First-principles data

sellaite (magnesium fluoride), substitutional Si impurity at the F site (SiF) by DD-RSH-CAM -> distance between Si and its nearest neighbor F in the 0 charge state 1.90 angstrom, Si displacement from the ideal lattice site, charge state 0 0.85 angstrom, distance between Si and its nearest neighbor Mg in the -1 charge state 2.33 angstrom, Si displacement from the ideal lattice site, charge state -1 0.57 angstrom, distance between Si and its nearest neighbor Mg in the -2 charge state 2.40 angstrom, Si displacement from the ideal lattice site, charge state -2 1.22 angstrom